DFT results

| Crystal | Space group | Theory | Result |
|---|---|---|---|
| A15 AuV3 | - | r²SCAN | electronic DOS in a window of about ±0.4 eV centered on the Fermi energy 1.334 states/eV per atom; G_H 84.06 GPa; Hill Young's modulus E_H 222.3 GPa; stiffness matrix element C11 395.6 GPa; stiffness matrix element C12 115.0 GPa; stiffness matrix element C44 58.88 GPa |
| Co2Ni3Cu | P4/mmm | GGA-PBEsol | electronic DOS in a window of about ±0.4 eV centered on the Fermi energy 1.030 states/eV per atom; degree of spin polarisation around E_F -61.47 %; largest on-site spin moment 1.713 μ_B |
| Sc2SeTe | C2/m | HSE12s | electronic DOS in a window of about ±0.4 eV centered on the Fermi energy 0.448 states/eV per atom |
| C15 Cr2Ti | - | DFT-LDA | electronic DOS in a window of about ±0.4 eV centered on the Fermi energy 0.655 states/eV per atom |